At the HISS level, the (112̄0) surface of RuNi₃Cu₂ (space group P3m1, No. 156) (3.8 Å thick film) shows a calculated band gap of 0.00 eV.
According to WC, the (11-20) surface of MgHg3SeTe3 (space group R3m) (6.8 Å film) (remark: doubtful: it includes the strain energy of another functional's geometry) has a surface formation energy of 0.28 J/m².
According to vdW-DF, neutral carbon in an interstitial position in Ag₂CuAl (space group P2/m, No. 10) (32 atoms per supercell, pure elements as reference) (remark: doubtful: it includes the strain energy of another functional's geometry) has a defect formation energy of 2.66 eV.
According to DFT-r2SCAN, CoAgCu₅ (space group R3m, No. 160) has a V/N of 12.3 Å3/atom.
At the DFT-PBEsol level, YSiO (space group R3̄m, No. 166) shows an elastic tensor component C13 of 58.75 GPa, an elastic tensor component C33 of 193.7 GPa, an elastic tensor component C44 of 74.35 GPa, a νH of 0.246, a polycrystalline longitudinal sound velocity of 6.855 km/s and a transverse acoustic velocity vT in polycrystalline form of 3.976 km/s.
According to MACE-MPA-0 (machine-learned potential), Ir4Pt5 (space group I4/mmm) has a bulk modulus B of 299 GPa.
At the DFT (LDA) level, the (100) surface of Y₂RhNiAl (space group Imm2, No. 44) (4.1 Å thick film) (remark: doubtful) shows a DOS within ~0.2 eV of EF of 0.786 states/eV per atom.
According to DFT-PBEsol, a nitrogen atom occupying an oxygen lattice site (site 4 of 6) in Ca₂LaRuO₆ (space group Pc, No. 7) (site fraction 1/24) (remark: not the ground state) has a net magnetic moment of the simulation cell (spin only) of 9 μ_B and a largest on-site spin moment of 1.622 μ_B.
At the mBEEF level, Zr₃S₂Se₃Te (space group Cm, No. 8) (remark: doubtful: it includes the strain energy of another functional's geometry) shows an E_form of -1.46 eV/atom.
According to DFT-r2SCAN, V2Al2B (space group Amm2) has an E_form of -0.11 eV/atom.
According to DFT-r2SCAN, Ca₅InSi₂ (space group Fmmm, No. 69) has a unit cell dimension a of 11.02 Å, a b of 11.02 Å and a lattice parameter c of 15.25 Å.
According to PET-OMAD-S (machine-learned potential), Ti4GaC2S (space group P-6m2) (remark: without LO-TO splitting) has a maximum zone-center phonon frequency (no LO-TO splitting) of 634 1/cm.
According to PET-OMAD-S (machine-learned potential), Mg3RhCu2 (space group P4/mmm) has a V/N of 14.9 Å3/atom.
At the PET-MAD-S 1.6 (machine-learned potential) level, the (112̄0) surface of Y₄PtZn₂Al (space group R3̄m, No. 166) (5.0 Å thick film) shows a surface formation energy of 1.05 J/m².
According to TASK, the (100) surface of InAl₂As₂Sb (space group I4̄m2, No. 119) (10.6 Å thick film) has an electron affinity (EA) of 3.79 eV.
At the DFT-PBEsol level, the (100) surface of Zn₃Se₂Te (space group I4̄m2, No. 119) (8.2 Å thick film) shows a surface formation energy of 0.36 J/m².